| compound | symmetry | case | theory | ionization energy [eV] |
|---|---|---|---|---|
| Sn₂GeSe₆ | #162 | 2D sheet, 2-layer slab | r2SCAN+D3(BJ) | 6.16 |
| quartz-type germanium oxide(0001) surface | - | 9.5-Å-thick slab | AM05 | 8.13 |